Calculated properties

Formula; Symmetry; Case; Method; Remark; Result
Sr2ZrTiO6; P4/mmm, no. 123; -; r2SCAN meta-GGA; -; "crystallographic density Dx 5.18 g/cm³; energy relative to competing phases 49 meV/atom; cohesive energy Ec 6.57 eV per atom"
CaAuAs; F-43m, no. 216; temperature: 300, doping: 20; r2SCAN meta-GGA; -; "transport effective mass of electrons for n = 10²⁰ cm⁻³ at 300 K 0.24 m_0; complexity factor Nv*K* at an electron doping level of 10²⁰ cm⁻³ and T = 300 K 7.8; best-axis power factor S²σ at optimal electron doping at 300 K for a relaxation time of 10 fs 16.5 μW/(cm K²); conductivity effective mass at a hole concentration of 10²⁰ cm⁻³ and 300 K 0.32 m_0; Fermi surface complexity factor at 300 K for a hole concentration of 10²⁰ cm⁻³ 1.2"
MgGa2Br8; P-1, no. 2; -; HSE06 hybrid DFT; -; calculated smallest valence-to-conduction band separation at the same k-point 4.35 eV
Yb2NiAg2Zn4; Cm, no. 8; -; PET-OMat, Reuss's bound at 300 K (on a structure that the potential relaxed and DFT didn't); -; bulk modulus in the Reuss approximation at 300 K computed with a machine-learned force field 82 GPa
Na(H2S)(SeH); C2/m, no. 12; -; r2SCAN+rVV10, averaged at 300 K; -; avg. mh* 6.45 m_0
MgBC; P63/mmc, no. 194; -; GGA-PBEsol; -; magnetization M 0.00 μ_B/atom
Ba3HfBi5; P63/mcm; -; r2SCAN+rVV10; -; formation energy from the elements -0.82 eV per atom
YRuPO; P4/nmm, no. 129; wavelength: 633, thickness: 10; r2SCAN, for the best-conducting or the mean polarisation; -; first plasmon energy Ep (best-conducting or mean polarisation) 17.42 eV
Li2HgSBr2; Cmc21, no. 36; -; r2SCAN+rVV10; -; εs 7.1
SrAgP; P63/mmc, no. 194; -; r2SCAN meta-GGA; -; "crystallographic density Dx 5.38 g/cm³; energy relative to competing phases -56 meV/atom; cohesive energy Ec 3.57 eV per atom"
Li3YBi2; P-3m1; temperature: 300, doping: 20; scattering in proportion to the density of states in r2SCAN with spin-orbit coupling; -; "Seebeck coefficient α with DOS-proportional scattering at an n-type carrier density of 10²⁰ cm⁻³ and 300 K 28 uV/K; Seebeck coefficient α at 300 K for 10²⁰ cm⁻³ hole doping with relaxation time τ ∝ 1/DOS 62 uV/K"
BaPdF4; I4/mcm, no. 140; temperature: 300; Boltzmann equation in r2SCAN; -; Tr(κL)/3 at 300 K from DFT (r2SCAN) and the Boltzmann transport equation 2.67 W m⁻¹ K⁻¹
PbGeBr2Cl2; P1, no. 1; -; rev-vdW-DF2; -; formation energy from the elements -0.91 eV per atom
NiZrSe2; P3m1; -; r2SCAN+rVV10; -; volume per atom 19.3 Å3/atom
SiB2O5; R32; -; r2SCAN+rVV10; -; εs 3.2
SrSn3; Pm-3m, no. 221; -; r2SCAN, for the best-conducting or the mean polarisation; -; first plasmon energy Ep (best-conducting or mean polarisation) 13.38 eV
Sc2GaSe2F5; I-4m2, no. 119; -; r2SCAN meta-GGA; -; "high-frequency relative permittivity 3.75; wavenumber of the softest optical phonon 40 cm^-1; maximum zone-center phonon frequency with LO-TO splitting 631 cm^-1; maximum refractive index n over all polarization directions 1.95; max. principal BEC of Sc 5.35 e"
B2 ThSe; -; -; r2SCAN+rVV10; -; magnetization M 0.00 μ_B/atom
CaSnTe2; R-3m, no. 166; -; r2SCAN+rVV10; -; volume per atom 32.4 Å3/atom
TaH; Cccm, no. 66; element: H; a learned potential, harmonic, on a structure that the potential relaxed and DFT didn't; -; "minimum optical mode frequency at Γ from a machine-learning force field (MLFF, imaginary modes negative) 118 cm^-1; maximum phonon frequency at Γ from a machine-learned interatomic potential (no NAC) 1540 cm^-1; lowest phonon frequency at cell-doubling wavevectors from a machine-learning potential (negative if imaginary) 75 cm^-1; frequency of the most unstable phonon mode with a machine-learned interatomic potential (negative, or 0 if all modes are stable) 0 cm^-1; phonon ω_max (MLIP) 1541 cm^-1; average phonon frequency from a machine-learning interatomic potential 757 cm^-1"
CsCl-type LaIn; -; -; r2SCAN meta-GGA; -; magnetization M 0.00 μ_B/atom
TeBr2Cl2; I-42m, no. 121; -; r2SCAN+rVV10 with independent particles and HSE06's gap, at long wavelengths; -; "Δn(ω→0) in the IPA 0.134; independent-particle refractive index in the long-wavelength limit 2.21"
HfNiSiH; P-6m2, no. 187; -; GGA-PBEsol; -; formation energy from the elements -0.72 eV per atom
Zr2Se3S3; Pm, no. 6; -; r2SCAN, of the electrons alone, at long wavelengths; -; "optical birefringence 0.740; refr. index 2.813"
magnesite (MgCO3); R-3c; -; HSE06 hybrid DFT; -; calculated energy gap 7.16 eV
Ga2GeTe; I-42d, no. 122; -; r2SCAN meta-GGA; -; magnetization M 0.00 μ_B/atom
Cs2TlAs5S9; P1, no. 1; -; r2SCAN meta-GGA; -; magnetization M 0.00 μ_B/atom
Au2Ga2Sn; I4/mmm, no. 139; -; r2SCAN, from the optical spectrum; -; intraband plasma frequency 7.82 eV
Li5Cd2O4; P2/c; -; a calculation of effective masses (r2SCAN on HSE06's structure, without spin-orbit coupling); -; "avg. mh* 1.26 m_0; electron density-of-states effective mass 0.65 m_0; electron effective mass in the lightest direction 0.51 m_0; largest principal value of the conduction-band effective mass tensor 0.65 m_0; energy separation to the next conduction band at the CBM 0.95 eV; hole density-of-states effective mass 1.75 m_0"
MgPtGe; Pnma, no. 62; -; r2SCAN, from the optical spectrum; -; intraband plasma frequency 4.88 eV
Ta3Ir3ZnSb2; Imm2, no. 44; -; r2SCAN meta-GGA; -; "crystallographic density Dx 13.74 g/cm³; energy relative to competing phases 1 meV/atom; cohesive energy Ec 6.30 eV per atom"
NaCu2SbS4; I-42m, no. 121; -; r2SCAN meta-GGA; without LO-TO splitting; top zone-centre optical mode 345 cm^-1